Relaxed structures from a DFT study of Ta(CH3)3Cl2 adsorbed on Al-terminated Al3Ta(110) precovered with 5.0 C2H5 per nm²

They can include metastable forms and reference structures, such as a clean host or a free molecule. Learned potentials proposed many of the starting structures, and made any amorphous part.

A slab (Al66C17Cl2H44Ta19), relaxed in rev-vdW-DF2 with the first 48 atoms held:
148
Lattice="10.8783 0 0 -2.7196 12.8247 0 0 0 30" pbc="T T F"
Al 1.36 2.138 6
Al 4.079 2.138 6
Al 6.799 2.138 6
Al 9.518 2.138 6
Al -1.36 6.412 6
Al 1.36 6.412 6
Al 4.079 6.412 6
Al 6.799 6.412 6
Al -1.36 10.687 6
Al 1.36 10.687 6
Al 4.079 10.687 6
Al 6.799 10.687 6
Al 0 0 7.36
Ta 2.72 0 7.36
Al 5.439 0 7.36
Ta 8.159 0 7.36
Ta 0 4.275 7.36
Al 2.72 4.275 7.36
Ta 5.439 4.275 7.36
Al 8.159 4.275 7.36
Al 0 8.55 7.36
Ta 2.72 8.55 7.36
Al 5.439 8.55 7.36
Ta 8.159 8.55 7.36
Al 1.36 2.138 8.72
Al 4.079 2.138 8.72
Al 6.799 2.138 8.72
Al 9.518 2.138 8.72
Al -1.36 6.412 8.72
Al 1.36 6.412 8.72
Al 4.079 6.412 8.72
Al 6.799 6.412 8.72
Al -1.36 10.687 8.72
Al 1.36 10.687 8.72
Al 4.079 10.687 8.72
Al 6.799 10.687 8.72
Ta 0 0 10.079
Al 2.72 0 10.079
Ta 5.439 0 10.079
Al 8.159 0 10.079
Al 0 4.275 10.079
Ta 2.72 4.275 10.079
Al 5.439 4.275 10.079
Ta 8.159 4.275 10.079
Ta 0 8.55 10.079
Al 2.72 8.55 10.079
Ta 5.439 8.55 10.079
Al 8.159 8.55 10.079
Al 9.501 2.134 11.34
Al -1.357 6.41 11.362
Al 4.088 6.408 11.371
Al -1.338 10.686 11.365
Al 4.09 10.695 11.364
Al 1.329 2.122 11.47
Al 4.056 2.14 11.463
Al 6.791 2.15 11.479
Al 1.369 6.405 11.497
Al 6.799 6.418 11.491
Al 1.379 10.7 11.499
Al 6.807 10.681 11.481
Ta 8.154 0.006 12.732
Ta -0.054 4.261 12.745
Ta 5.4 4.285 12.73
Ta 8.226 8.549 12.741
Ta 2.785 8.557 12.744
Ta -0.025 12.818 12.724
Al 8.138 12.778 12.943
Al 5.421 0.076 13.045
Al 8.101 4.322 12.969
Al 5.516 8.54 13.021
Al 0.081 8.564 13.023
Al 2.669 4.217 13.057
Al 9.474 2.132 13.921
Al -1.333 6.42 13.949
Al 4.106 10.704 13.948
Al 4.102 6.392 13.951
Al -1.319 10.703 13.953
Al 1.279 2.077 14.271
Al 4.037 2.114 14.29
Al 6.788 2.254 14.304
Al 6.832 10.65 14.327
Al 1.398 10.714 14.344
Al 1.384 6.445 14.352
Al 6.814 6.415 14.359
H 10.492 0.973 15.975
C 0.557 1.539 16.117
C 3.972 2.209 16.321
C 7.369 2.399 16.252
H 8.299 2.998 16.302
C 6.858 10.536 16.344
C 6.945 6.404 16.375
C 1.372 6.506 16.372
C 1.413 10.875 16.361
H 8.316 0.435 16.463
H 1.266 0.772 16.478
H 3.023 4.167 16.518
H 4.783 4.229 16.54
H 8.764 7.605 16.637
H 2.766 8.173 16.642
H 7.599 9.749 16.574
H 1.493 11.954 16.586
H 3.111 1.621 16.671
H 4.861 1.676 16.698
H 6.549 5.435 16.721
H 1.221 5.476 16.738
H 9.042 5.847 16.691
H 0.456 7.056 16.655
H 6.236 7.172 16.738
H 5.119 9.239 16.665
H 7.267 11.481 16.744
H 6.612 3.017 16.764
H -0.281 3.461 16.755
H 3.517 6.58 16.833
H 0.039 9.216 16.799
H 2.328 10.4 16.754
H -0.745 10.809 16.76
H 4.757 10.975 16.794
C 3.919 3.632 16.871
H 6.632 0.471 16.993
C 7.563 1.062 16.97
C 8.332 6.646 16.976
C 2.594 7.156 17.027
C 5.52 10.206 17.011
C 0.183 10.279 17.05
C 0.341 2.642 17.155
H 1.293 3.09 17.475
H 7.893 1.193 18.014
H 3.902 3.655 17.976
H -0.162 2.255 18.057
H 8.318 6.672 18.079
H 2.49 7.228 18.124
H 5.605 10.151 18.111
H 0.257 10.339 18.15
H 2.028 0.111 18.361
H 8.35 9.8 18.658
C 2.362 0.102 19.411
H 0.72 12.714 19.439
C 8.667 9.665 19.705
Cl 7.434 12.535 19.656
H 2.188 1.113 19.824
H -1.454 8.87 19.752
H 7.781 9.345 20.284
Ta -1.534 11.525 20.538
Cl 0.365 10.527 21.42
H 0.401 0.362 22.535
C -2.228 12.088 22.49
H 7.646 11.665 22.658
H -1.559 11.753 23.293

A slab (Al66C17Cl2H44Ta19), relaxed in rev-vdW-DF2 with the first 48 atoms held:
148
Lattice="10.8783 0 0 -2.7196 12.8247 0 0 0 30" pbc="T T F"
Al 1.36 2.138 6
Al 4.079 2.138 6
Al 6.799 2.138 6
Al 9.518 2.138 6
Al -1.36 6.412 6
Al 1.36 6.412 6
Al 4.079 6.412 6
Al 6.799 6.412 6
Al -1.36 10.687 6
Al 1.36 10.687 6
Al 4.079 10.687 6
Al 6.799 10.687 6
Al 0 0 7.36
Ta 2.72 0 7.36
Al 5.439 0 7.36
Ta 8.159 0 7.36
Ta 0 4.275 7.36
Al 2.72 4.275 7.36
Ta 5.439 4.275 7.36
Al 8.159 4.275 7.36
Al 0 8.55 7.36
Ta 2.72 8.55 7.36
Al 5.439 8.55 7.36
Ta 8.159 8.55 7.36
Al 1.36 2.138 8.72
Al 4.079 2.138 8.72
Al 6.799 2.138 8.72
Al 9.518 2.138 8.72
Al -1.36 6.412 8.72
Al 1.36 6.412 8.72
Al 4.079 6.412 8.72
Al 6.799 6.412 8.72
Al -1.36 10.687 8.72
Al 1.36 10.687 8.72
Al 4.079 10.687 8.72
Al 6.799 10.687 8.72
Ta 0 0 10.079
Al 2.72 0 10.079
Ta 5.439 0 10.079
Al 8.159 0 10.079
Al 0 4.275 10.079
Ta 2.72 4.275 10.079
Al 5.439 4.275 10.079
Ta 8.159 4.275 10.079
Ta 0 8.55 10.079
Al 2.72 8.55 10.079
Ta 5.439 8.55 10.079
Al 8.159 8.55 10.079
Al 9.501 2.135 11.339
Al -1.356 6.411 11.363
Al 4.088 6.408 11.369
Al -1.339 10.685 11.364
Al 4.09 10.695 11.364
Al 1.329 2.121 11.472
Al 4.057 2.139 11.463
Al 6.791 2.15 11.478
Al 1.369 6.404 11.498
Al 6.799 6.42 11.489
Al 1.379 10.699 11.501
Al 6.807 10.683 11.483
Ta 8.153 0.007 12.732
Ta -0.053 4.26 12.748
Ta 5.4 4.285 12.727
Ta 2.785 8.556 12.743
Ta 8.224 8.551 12.742
Ta -0.024 12.816 12.723
Al 8.138 12.777 12.942
Al 8.101 4.319 12.965
Al 5.516 8.543 13.025
Al 0.079 8.562 13.018
Al 5.42 0.074 13.05
Al 2.668 4.214 13.06
Al 9.475 2.132 13.917
Al 4.096 6.39 13.947
Al 4.104 10.703 13.949
Al -1.338 6.417 13.95
Al -1.321 10.701 13.954
Al 1.285 2.063 14.274
Al 4.04 2.116 14.291
Al 6.788 2.253 14.302
Al 6.806 6.404 14.348
Al 6.838 10.651 14.339
Al 1.382 6.448 14.354
Al 1.397 10.701 14.351
H 10.557 0.938 15.994
C 0.612 1.519 16.132
C 7.384 2.426 16.244
C 4.002 2.246 16.323
H 8.317 3.025 16.267
C 6.918 6.458 16.362
C 1.351 6.556 16.37
C 6.811 10.663 16.362
C 1.356 10.884 16.366
H 8.308 0.455 16.451
H 1.338 0.777 16.511
H 3.057 4.208 16.511
H 4.818 4.272 16.465
H 8.442 8.032 16.488
H 0.454 7.15 16.628
H 2.815 8.165 16.597
H -0.817 11.048 16.645
H 1.561 11.951 16.572
H 3.142 1.671 16.699
H 4.894 1.717 16.694
H -0.276 3.428 16.732
H 6.763 5.433 16.74
H 9.076 6.395 16.724
H 6.046 7.045 16.708
H 5.194 9.216 16.691
H 7.617 9.994 16.705
H 4.653 10.91 16.687
H 7.091 11.677 16.699
H 6.639 3.056 16.759
C 3.968 3.682 16.842
H 1.154 5.541 16.757
H 2.195 10.312 16.797
H 3.483 6.55 16.892
C 8.208 7.05 16.932
H -0.186 9.398 16.856
C 7.59 1.103 16.981
C 2.584 7.178 17.029
C 5.48 10.239 16.989
C 0.041 10.463 17.03
H 6.653 0.527 17.06
C 0.379 2.64 17.144
H 1.322 3.125 17.432
H 3.993 3.731 17.945
H 7.971 1.249 18.007
H 8.175 7.181 18.026
H -0.096 2.264 18.067
H 2.451 7.317 18.117
H 5.51 10.261 18.092
H 0.054 10.616 18.123
H 9.156 4.638 18.308
H 1.804 5.058 19.017
C 8.861 4.414 19.347
H 8.506 3.375 19.397
H 8.025 5.088 19.606
Cl -0.324 7.003 19.905
H 2.027 3.581 20.009
C 1.67 4.62 20.018
Ta -0.371 4.801 20.668
H 2.292 5.202 20.723
Cl -0.363 2.612 21.438
C -0.776 5.563 22.634
H 9.177 6.162 22.599
H 0.041 6.234 22.948
H -0.893 4.769 23.383

A slab (Al66C17Cl2H44Ta19), relaxed in rev-vdW-DF2 with the first 48 atoms held:
148
Lattice="10.8783 0 0 -2.7196 12.8247 0 0 0 30" pbc="T T F"
Al 1.36 2.138 6
Al 4.079 2.138 6
Al 6.799 2.138 6
Al 9.518 2.138 6
Al -1.36 6.412 6
Al 1.36 6.412 6
Al 4.079 6.412 6
Al 6.799 6.412 6
Al -1.36 10.687 6
Al 1.36 10.687 6
Al 4.079 10.687 6
Al 6.799 10.687 6
Al 0 0 7.36
Ta 2.72 0 7.36
Al 5.439 0 7.36
Ta 8.159 0 7.36
Ta 0 4.275 7.36
Al 2.72 4.275 7.36
Ta 5.439 4.275 7.36
Al 8.159 4.275 7.36
Al 0 8.55 7.36
Ta 2.72 8.55 7.36
Al 5.439 8.55 7.36
Ta 8.159 8.55 7.36
Al 1.36 2.138 8.72
Al 4.079 2.138 8.72
Al 6.799 2.138 8.72
Al 9.518 2.138 8.72
Al -1.36 6.412 8.72
Al 1.36 6.412 8.72
Al 4.079 6.412 8.72
Al 6.799 6.412 8.72
Al -1.36 10.687 8.72
Al 1.36 10.687 8.72
Al 4.079 10.687 8.72
Al 6.799 10.687 8.72
Ta 0 0 10.079
Al 2.72 0 10.079
Ta 5.439 0 10.079
Al 8.159 0 10.079
Al 0 4.275 10.079
Ta 2.72 4.275 10.079
Al 5.439 4.275 10.079
Ta 8.159 4.275 10.079
Ta 0 8.55 10.079
Al 2.72 8.55 10.079
Ta 5.439 8.55 10.079
Al 8.159 8.55 10.079
Al 9.501 2.134 11.34
Al -1.357 6.411 11.362
Al 4.088 6.408 11.371
Al -1.338 10.686 11.365
Al 4.09 10.695 11.364
Al 1.329 2.122 11.47
Al 4.056 2.14 11.463
Al 6.791 2.15 11.479
Al 1.369 6.405 11.497
Al 6.799 6.418 11.491
Al 1.378 10.7 11.499
Al 6.807 10.682 11.481
Ta 8.154 0.006 12.732
Ta -0.054 4.262 12.745
Ta 5.4 4.285 12.73
Ta 8.226 8.549 12.741
Ta 2.785 8.557 12.744
Ta -0.026 12.818 12.724
Al 8.137 12.778 12.942
Al 5.421 0.077 13.046
Al 8.101 4.322 12.97
Al 5.516 8.541 13.022
Al 0.081 8.564 13.022
Al 2.669 4.218 13.056
Al 9.473 2.131 13.921
Al -1.333 6.421 13.949
Al 4.105 10.704 13.948
Al 4.102 6.392 13.951
Al -1.32 10.703 13.953
Al 1.278 2.077 14.268
Al 4.036 2.115 14.289
Al 6.788 2.253 14.305
Al 1.397 10.714 14.344
Al 6.831 10.65 14.328
Al 1.384 6.446 14.352
Al 6.814 6.416 14.359
H 10.481 0.982 15.972
C 0.548 1.546 16.114
C 3.967 2.212 16.32
C 7.363 2.394 16.255
H 8.295 2.991 16.308
C 6.857 10.539 16.345
C 6.945 6.406 16.375
C 1.372 6.508 16.372
C 1.408 10.873 16.361
H 8.306 0.428 16.462
H 1.254 0.777 16.478
H 3.022 4.173 16.514
H 4.782 4.231 16.538
H 8.76 7.612 16.634
H 2.765 8.176 16.639
H 7.6 9.754 16.577
H 1.485 11.952 16.588
H 3.103 1.627 16.669
H 4.853 1.678 16.7
H -0.285 3.472 16.744
H 6.552 5.435 16.721
H 1.222 5.479 16.739
H 9.043 5.855 16.694
H 0.455 7.057 16.654
H 6.232 7.171 16.737
H 5.122 9.236 16.667
H 7.264 11.486 16.745
H 6.606 3.012 16.766
H 3.516 6.584 16.835
H 0.037 9.209 16.791
H 2.324 10.4 16.755
H -0.75 10.8 16.757
H 4.754 10.971 16.793
C 3.916 3.636 16.868
H 6.621 0.465 16.987
C 7.553 1.055 16.968
C 8.331 6.654 16.976
C 2.592 7.16 17.027
C 5.52 10.206 17.012
C 0.179 10.272 17.046
C 0.334 2.652 17.148
H 1.287 3.099 17.467
H 7.88 1.182 18.014
H 3.897 3.66 17.973
H -0.171 2.269 18.051
H 8.316 6.683 18.08
H 2.488 7.235 18.123
H 5.604 10.152 18.112
H 0.252 10.328 18.147
H 2.031 0.097 18.338
H 8.34 9.805 18.67
C 2.368 0.104 19.387
H 0.727 12.717 19.414
C 8.663 9.676 19.715
Cl 7.441 12.548 19.658
H 2.193 1.119 19.786
H -1.461 8.877 19.762
H 7.78 9.363 20.302
Ta -1.523 11.537 20.532
Cl 0.38 10.537 21.403
H 0.434 0.391 22.524
C -2.198 12.116 22.485
H 7.676 11.698 22.666
H -1.523 11.784 23.285

A slab (Al66C17Cl2H44Ta19), relaxed in rev-vdW-DF2 with the first 48 atoms held:
148
Lattice="10.8783 0 0 -2.7196 12.8247 0 0 0 30" pbc="T T F"
Al 1.36 2.138 6
Al 4.079 2.138 6
Al 6.799 2.138 6
Al 9.518 2.138 6
Al -1.36 6.412 6
Al 1.36 6.412 6
Al 4.079 6.412 6
Al 6.799 6.412 6
Al -1.36 10.687 6
Al 1.36 10.687 6
Al 4.079 10.687 6
Al 6.799 10.687 6
Al 0 0 7.36
Ta 2.72 0 7.36
Al 5.439 0 7.36
Ta 8.159 0 7.36
Ta 0 4.275 7.36
Al 2.72 4.275 7.36
Ta 5.439 4.275 7.36
Al 8.159 4.275 7.36
Al 0 8.55 7.36
Ta 2.72 8.55 7.36
Al 5.439 8.55 7.36
Ta 8.159 8.55 7.36
Al 1.36 2.138 8.72
Al 4.079 2.138 8.72
Al 6.799 2.138 8.72
Al 9.518 2.138 8.72
Al -1.36 6.412 8.72
Al 1.36 6.412 8.72
Al 4.079 6.412 8.72
Al 6.799 6.412 8.72
Al -1.36 10.687 8.72
Al 1.36 10.687 8.72
Al 4.079 10.687 8.72
Al 6.799 10.687 8.72
Ta 0 0 10.079
Al 2.72 0 10.079
Ta 5.439 0 10.079
Al 8.159 0 10.079
Al 0 4.275 10.079
Ta 2.72 4.275 10.079
Al 5.439 4.275 10.079
Ta 8.159 4.275 10.079
Ta 0 8.55 10.079
Al 2.72 8.55 10.079
Ta 5.439 8.55 10.079
Al 8.159 8.55 10.079
Al 4.062 10.684 11.339
Al 1.369 2.133 11.371
Al 6.802 2.135 11.363
Al 1.371 6.42 11.359
Al 6.821 6.41 11.367
Al 4.08 2.143 11.49
Al 9.527 2.13 11.499
Al -1.34 6.426 11.499
Al 4.088 6.407 11.479
Al -1.383 10.69 11.463
Al 1.351 10.7 11.48
Al 6.768 10.671 11.476
Ta 2.68 0.011 12.73
Ta 0.066 4.283 12.742
Ta 5.505 4.274 12.741
Ta 8.134 8.542 12.724
Ta 2.714 8.555 12.731
Ta 5.385 12.811 12.748
Al 5.419 8.503 12.948
Al 5.381 0.048 12.969
Al 2.794 4.263 13.014
Al 8.239 4.29 13.018
Al -0.019 8.626 13.049
Al 8.107 12.764 13.063
Al 6.825 2.145 13.95
Al 1.383 6.428 13.941
Al 4.034 10.68 13.917
Al 1.379 2.116 13.95
Al 6.837 6.425 13.958
Al -1.323 6.426 14.345
Al 4.12 6.354 14.321
Al 6.72 10.617 14.289
Al -1.401 10.659 14.291
Al 1.35 10.805 14.307
Al 4.092 2.143 14.356
Al 9.541 2.176 14.359
H 5.105 9.498 15.997
C 6.028 10.095 16.149
C 4.001 6.34 16.337
C -1.455 10.774 16.323
C 1.931 11.015 16.251
H 2.848 11.637 16.271
C 4.214 2.165 16.372
C 9.516 2.309 16.376
C -1.324 6.631 16.356
H 1.858 6.803 16.465
H -1.047 7.684 16.548
H 2.914 9.079 16.523
H 6.753 9.362 16.547
H -2.458 12.71 16.495
H -0.699 12.819 16.499
H 8.643 2.941 16.622
H 6.008 3.405 16.63
H 0.142 3.882 16.596
H 7.397 6.927 16.642
H 3.826 1.2 16.738
H 6.326 1.654 16.669
H 3.494 2.933 16.715
H 2.244 5.08 16.698
H 4.701 5.566 16.7
H 4.401 7.309 16.684
H 8.581 10.167 16.686
H -0.548 10.275 16.7
H 1.163 11.635 16.744
H 5.117 12.003 16.733
H 9.286 1.31 16.785
H -0.521 6.01 16.786
C -1.544 12.205 16.849
H 0.779 2.25 16.864
H 7.933 5.251 16.903
C 2.599 6.104 16.902
C 5.599 2.434 16.965
C -0.103 2.895 17.021
C 8.223 6.306 17.041
C 2.161 9.713 17.019
H 1.241 9.109 17.087
C 5.758 11.212 17.159
H 6.689 11.696 17.486
H 2.535 6.259 17.994
H -1.551 12.248 17.953
H 5.598 2.448 18.069
H -0.214 3.022 18.113
H 8.258 6.488 18.129
H 2.506 9.895 18.052
H 5.251 10.829 18.062
H 5.963 7.394 18.692
H 3.92 4.106 18.789
H 4.395 8.202 19.009
C 5.238 7.668 19.471
C 3.576 4.288 19.82
H 2.483 4.394 19.816
Cl 6.615 4.902 20.198
H 5.737 8.362 20.176
H 3.845 3.4 20.421
Ta 4.607 5.983 20.648
Cl 2.595 7.062 21.093
C 5.028 5.998 22.753
H 6.027 5.613 22.995
H 4.93 7.022 23.148
H 4.272 5.373 23.259
